Sn on P's site in zinc-blende GaP in F-43m (charge 0, spin 1/2, about C1 symmetry, nucleus: P with 4 Ga at 2.36 to 2.38 Å, 3.82 Å from the atom with the most spin) was studied in DD-PBE0 on HSE06 geometries (remark: the isotropic part lacks core polarization), where its A$_{iso}$(³¹P) equals 41.8 MHz and its ³¹P dipolar HFC A$_{dip}$ (A∥ = A$_{iso}$ + 2A_dip) equals 20.8 MHz. O on P's site next to a vacancy of In in zinc-blende InP in F-43m (charge -1, spin 1/2, about Cs symmetry, nucleus: P with 3 In at 2.51 to 2.53 Å, 3.98 Å from the atom with the most spin, mean of 2 alike) was studied in PBEsol on HSE06 geometries (remark: the isotropic part lacks core polarization; in a test radical the isotropic part was over 25% off the all-electron value), where its A$_{iso}$(³¹P) equals 70.9 MHz and its ³¹P dipolar HFC A$_{dip}$ (A∥ = A$_{iso}$ + 2A_dip) equals 13.1 MHz.